First-principles data

H_i close to the Si(001)–HfO₂ boundary, 0.5 Å into the Si from interface 2, the lower (001) face of Si against HfO2, bonded to 1 O at charge +1, bonded to 2 Hf at charge -1 by HISS (remark: one site in one model; its depth differs with its charge; the same calculation in HSE06 missed its lab check) -> ε(+1/-1) − E_VBM, Si 1.07 eV
O_i close to the Si(001)–HfSiO₄ boundary, 0.8 Å into the Si from interface 2, the lower (001) face of Si against HfSiO4, bonded to 2 Si at charge 0, bonded to 1 Hf + 1 Si at charge -2 by hybrid DFT (HSE06) (remark: one site in one model; one charge is only metastable; includes a wider rearrangement of the stack; the defect moves or rebonds away from this site; its depth differs with its charge; this method missed its lab check) -> ε(0/-2) − E_VBM, Si 1.25 eV, trap depth below the Si conduction band, 0/-2 transition -0.12 eV, trap energy E_T − E_V for the 0/-2 transition, with respect to the a-HfSiO₄ valence band 4.57 eV, E_c − E(0/-2), amorphous HfSiO₄ 1.32 eV, ε(-1/-2) − E_VBM, Si -0.04 eV, trap depth below the Si conduction band, -1/-2 transition 1.17 eV